Q: What does rev-vdW-DF2 give for the reaction Ru(Me-amd)(CO)2* → Ru(CO)2* + Me-amd* on Ru(10-15) (Me-amd: N,N'-dimethylacetamidinate)?
A: The TS Ru···N distance (bond cleavage) is 2.76 Å, the TS imaginary mode frequency with a frozen slab (absolute value) is 46 cm-1, the net QTAIM charge on the adsorbate in the transition state is -0.71 e and the ΔE_ZPE‡ for the forward reaction is 0.01 eV.